Compound	Space group	Theory	Hole effective mass (harmonic mean over directions) [m_e]	G_Hill [GPa]	Young's modulus (Voigt–Reuss–Hill average) [GPa]	Elastic modulus C11 [GPa]	Elastic modulus C12 [GPa]
rhombohedral Cs2K2HgSb2	R-3m, no. 166	r2SCAN meta-GGA	1.267	3.68	9.98	18.15	6.55